Formula  Symmetry  Case  Functional  Remark  Average inverse relaxation time for phonon-defect scattering at 1 THz [ns⁻¹]
β-Ga2O3  No. 12  Se-for-O substitution, threefold (two octahedral Ga neighbors) O site, charge +2, Se relaxed off the site, no free-carrier scattering, 1e20 defects/cm³  HSE06 (partly with r2SCAN force constants) + T-matrix and Boltzmann transport  the same calculation in r2SCAN missed its lab check on dopants that give free carriers; the defect's scattering is probably a little low; the longest shear waves are probably too slow  2.1